The etch step (*Ge)(*Si)(*SiCl)SiCl → the surface without it + SiCl2(g) (SiCl2 leaving, with its neighbour's Cl; Ge in place of one of the site's Si neighbours) on dimer-reconstructed Si(100)-(2×1) surface with each dimer atom capped by one Cl (surface unit cell of 1.18 nm²) was studied in transition-state theory on RPBE//r2SCAN+rVV10 (remark: r2SCAN+rVV10 missed its lab check on barriers; for the first to leave a perfect terrace; the products lie above the transition state), where its log10 of the rate constant for crossing the barrier (in s⁻¹) at 25 °C equals -55.5, its log10 of the rate constant for crossing the barrier (in s⁻¹) at 250 °C equals -25.3 and its log10 of the rate constant for crossing the barrier (in s⁻¹) at 600 °C equals -9.2.

The reaction H* + H* → H2(g) (recombinative desorption) at the two atoms of one dimer (Si-H and Si-H) on H-covered Ge(001)-2×1, with its top layer of Si (surface cell area 2.56 nm²) was studied in transition-state theory on rev-vdW-DF2//r2SCAN+rVV10 (remark: r2SCAN+rVV10 missed its lab check on barriers), where its log10 of the rate constant in s⁻¹ at 300 °C equals -7.2, its log10 of the rate constant in s⁻¹ at 400 °C equals -4.1 and its log10 of the rate constant in s⁻¹ at 500 °C equals -1.8.

The reaction O-H* + SiH3(NSi2H6) → O-SiH3* + disilazane (first ligand exchange) on amorphous SiO₂ with an areal OH density of 4.1 groups/nm² (surface cell area 1.45 nm²) was studied in transition-state theory on rev-vdW-DF2//r2SCAN+rVV10 (remark: r2SCAN+rVV10 missed its lab check on barriers; one patch of a glass that a learned potential made), where its log10 of the rate constant in s⁻¹ from the adsorbed state at 300 °C equals 7.4 and its log10 of the rate constant in s⁻¹ from the adsorbed state at 400 °C equals 7.9.